Computed values

Zr2Ir (space group I4/mcm) (+4.5% shear strain between [100] and [001]) was studied in r²SCAN, where its lowest ω$_{opt}$(Γ) (< 0 if imaginary) equals 81.82 cm^-1. Within r²SCAN, MgSe$_{2}$ (space group Pnnm, No. 58) (at the lattice parameters of MgTe$_{2}$) is found to have a lowest ω$_{opt}$(Γ) (< 0 if imaginary) of -25.36 cm^-1. Within HSE, BaAg5 (space group F-43m) is found to have a lowest ω$_{opt}$(Γ) (< 0 if imaginary) of 38.72 cm^-1. Within r²SCAN, Mg$_{3}$Pt$_{2}$Au (space group P4/mmm, No. 123) (biaxially strained by +0.75% in the (110) plane) is found to have a lowest ω$_{opt}$(Γ) (< 0 if imaginary) of 57.28 cm^-1.